formula & space group & case & theory & result \\
\hline
C2HfSiV2 & P3m1 & - & PBE & cell parameter a 3.100 Å; length of lattice vector c 8.781 Å; density 7.555 g/cm^3; average nearest-neighbour interatomic distance 2.192 Å; minimum distance from C to its nearest neighbors 2.021 Å; largest C–ligand distance in the first coordination shell 2.197 Å \\
O6Pb2SiTi & P4/mmm & at the lattice parameters of Ca2TiSiO6 & PBEsol & computed smallest direct gap 1.404 eV \\